When a pair made of a N dopant on an O site and interstitial H in cuprite (Cu2O) (charge 0, atom: Cu with 1 N at 1.87 Å and 1 O at 1.88 Å, 1.9 Å from the defect) is calculated with HSE06 ΔSCF on r2SCAN geometries (remark: such values missed their lab check, which had only other elements), the Cu 2p core-level shift (CLS) referenced to the ideal bulk crystal is 0.13 eV.